DFT results

BLYP run on beta-zinc diphosphide [P21/c, no. 14], bromine-on-zinc substitution (site 1 of 2), 1 in every 16 substituted (remark: doubtful: it includes the strain energy of another functional's geometry) finished: substitutional energy = 3.28 eV
SevenNet-l3i5 (machine-learned potential) run on V3B2 [P4/mbm], Sb substituting for V (12-fold site), 1 in 18 finished: substitutional energy = 2.34 eV
vdW-DF2 run on A15 V3Pt, hafnium-on-vanadium substitution, dopant: Hf, 4.17% finished: mean density of states in a window of roughly ±0.4 eV centred on E_F = 1.362 states/eV per atom
rVV10 run on Zr3TaS8 [R-3m, no. 166] finished: volume = 22.6 Å^3/atom